First-principles data

Au3 Rb2 [Immm, No. 71] / r2SCAN+rVV10 / density 8.95 g/cm³ / energy above competing phases -31 meV/atom / cohesive energy 2.91 eV/atom / states at Fermi level 0.19 per eV per atom
B1 Ge1 La1 [I4₁md, No. 109] / DFT-r2SCAN / magnetic moment 0.00 μB per atom
As1 Na1 Te2 [C2, No. 5] / r2SCAN+rVV10 / volume 30.1 Å³ per atom
Be3 Cu1 [P6₃/mmc, No. 194] / DFT-PBE / formation energy -0.06 eV per atom
Cs2 Pt1 S2 [Immm, No. 71] / DFT-r2SCAN / volume 29.2 Å³ per atom
K1 O1 Rb1 [P6̄2m, No. 189] / r2SCAN+rVV10 / calculated least direct gap 2.63 eV
Au1 Rb2 Tl1 [I4/mmm, No. 139] / DFT-r2SCAN / density 6.16 g/cm³ / energy above competing phases 230 meV/atom / cohesive energy 1.77 eV/atom / states at Fermi level 0.61 per eV per atom
Au1 Pd1 [I4₁/amd, No. 141] / DFT-r2SCAN / volume 16.2 Å³ per atom
Ba3 Be1 O3 Te1 [P6₃/mmc, No. 194] / DFT-HSE06 / calculated band gap 4.02 eV
tetragonal sodium tetrathioantimonate [P4̄2₁c, No. 114], gap: HSE06 / the Bethe-Salpeter equation (on r2SCAN's bands) / binding energy of the lowest singlet exciton by the Bethe-Salpeter equation 0.595 eV / height of the lowest singlet exciton above the lowest triplet 276.1 meV
LuBiS3 [R3c] / DFT-HSE06 / calculated least direct gap 2.66 eV
Br3 Ge1 Li1 [R3̄, No. 148] / r2SCAN+rVV10 / lowest optical vibration at Γ 49 cm⁻¹ / highest vibration at Γ, with the longitudinal shift 284 cm⁻¹
K1 Sb1 Te2 [Fd3̄m, No. 227] / r2SCAN+rVV10 / lowest optical vibration 7 cm⁻¹ / highest vibration at Γ, with the longitudinal shift 159 cm⁻¹
Ag1 Cu1 Ni2 Sn4 [P3̄m1, No. 164] / DFT-r2SCAN / density 8.45 g/cm³ / energy above competing phases 22 meV/atom / cohesive energy 3.72 eV/atom / states at Fermi level 0.38 per eV per atom
Ru2 Y1 [Fd3̄m, No. 227] / DFT-r2SCAN / density 9.12 g/cm³ / energy above competing phases 27 meV/atom / cohesive energy 5.86 eV/atom / states at Fermi level 0.86 per eV per atom
In4 Sn1 [R3̄m, No. 166] / r2SCAN+rVV10, for the best-conducting or the mean polarisation / energy of the lowest plasmon for the best-conducting or the mean polarisation 11.57 eV